DFT results

gas-phase dissociative ionization e⁻ + AlMe2(NEt2) → AlMe(NEt2) + CH3⁺ + 2 e⁻ by B2GP-PLYP-D3(BJ)//ωB97X-D3(BJ) (remark: not checked against measurements) => thermochemical threshold Eth(0 K) 13.27 eV